## amorphous InGaZnO4 of low density (4.75 g/cm³), O atom (bonded to 2 In and 2 Zn at 1.98 to 2.20 Å), defect-free, quenched sample 2
HSE06 on r2SCAN geometries results
remark: such values missed their lab check; a learned potential made the glass
NQCC C_Q for ¹⁷O: -2.59 MHz